formula & symmetry & system & functional & E$_{form}$ [eV atom⁻¹] & expt. \\
\hline
cuprite (cuprous oxide) & - & - & r²SCAN+rVV10 & -0.49 & formation enthalpy -171 kJ/mol (298 K) \\
CsLi2FeF6 & R-3m & - & r²SCAN+U & -2.92 & - \\
SrBe9O10 & R3 & - & DFT (r2SCAN) & -2.88 & - \\
Lu$_2$Co$_3$OsSi$_4$ & P$\bar{4}$m2 & - & DFT (r2SCAN) & -0.74 & - \\
La$_2$Ni$_2$O$_5$ & I4/mmm & - & DFT (r2SCAN) & -2.39 & - \\
K2Mn5O10 & C2/m & - & DFT (r2SCAN) & -2.08 & - \\
WBeB & Pnma & - & DFT (r2SCAN) & -0.31 & - \\
CON$_2$S$_2$ & C2/c & - & r²SCAN+D4 & 0.02 & - \\
Pb$_2$YF$_7$ & Immm & - & DFT (PBE) & -3.01 & - \\
CuNbO$_3$ & C2/m & - & hybrid DFT (HSE06) & -2.07 & - \\
Eu$_2$H$_2$ICl & P4/nmm & - & DFT (r2SCAN) & -1.52 & - \\
Rb$_2$MnS$_2$ & Ibam & - & DFT (r2SCAN) & -1.33 & - \\
Na$_3$BiO$_3$ & P$\bar{1}$ & - & DFT (PBE) & -1.36 & - \\
Li4BeN2 & P63/mmc & - & DFT (r2SCAN) & -0.68 & - \\
Y$_2$PtAuBi$_2$ & P$\bar{4}$m2 & no spin & DFT (r2SCAN) & -0.92 & - \\
NiCoFe$_2$Se$_8$ & P2 & - & r²SCAN+rVV10 & -0.33 & - \\
RbTiCl3 & P-6m2 & - & r²SCAN+rVV10 & -2.06 & RbTiCl3 (phase not stated): formation enthalpy -246.6 kcal/mol \\
GdCuS$_2$ & P2$_1$/c & - & r²SCAN+D3 & -1.62 & - \\
xenotime-type scandium arsenate & - & - & r²SCAN+rVV10 & -2.53 & - \\
YSbO$_2$S & P2$_1$/m & - & DFT (PBE) & -2.10 & - \\
K$_2$NiH$_4$ & I4/mmm & - & DFT (r2SCAN) & -0.26 & - \\
AgMn$_2$FeSe$_4$ & P$\bar{4}$2m & - & DFT (r2SCAN) & -0.62 & - \\
Ca$_7$Fe$_2$O$_{10}$ & R$\bar{3}$m & - & r²SCAN+U+rVV10 & -2.87 & - \\
iron oxybromide (FeOBr) & P2$_1$/c & - & r²SCAN+U+rVV10 & -1.14 & - \\